compound & system & functional & remark & result \\
\hline
pristine Ru(0001) & HfI4 adsorbed on a full inhibitor layer of butanal (bound by butanal → C4H7O* + ½ H2; 3.8 per nm²), less one molecule per cell,, simulation cell cross-section 1.57 nm² & transition-state theory on rev-vdW-DF2//r²SCAN+rVV10 & not checked against measurements; with estimated vibrations & Arrhenius E$_{des}$ for intact molecular desorption at 250 °C 2.10 eV; log10 k$_{des}$ (k$_{des}$ in s⁻¹) for desorption of the intact molecule at 150 °C -6.5; log10 k$_{des}$ (k$_{des}$ in s⁻¹) for desorption of the intact molecule at 250 °C -1.7; log10 k$_{des}$ (k$_{des}$ in s⁻¹) for desorption of the intact molecule at 350 °C 1.5 \\
OH-terminated amorphous HfO$_2$ (6.7 OH nm⁻²) & MoO2Cl2 adsorbed on a full inhibitor layer of butylphosphonic acid (bound by BuPO3H2 + OH* → PC4H10O3* + H2O; 3.3 per nm²), less one molecule per cell,, simulation cell cross-section 1.19 nm² & transition-state theory on r²SCAN+rVV10 & not checked against measurements; one patch of a glass that a learned potential made; with estimated vibrations & Arrhenius E$_{des}$ for intact molecular desorption at 400 °C 1.04 eV; log10 of the attempt frequency for molecular desorption in s⁻¹ at 400 °C 18.1; log10 k$_{des}$ (k$_{des}$ in s⁻¹) for desorption of the intact molecule at 250 °C 8.1; log10 k$_{des}$ (k$_{des}$ in s⁻¹) for desorption of the intact molecule at 400 °C 10.4; log10 k$_{des}$ (k$_{des}$ in s⁻¹) for desorption of the intact molecule at 550 °C 11.8 \\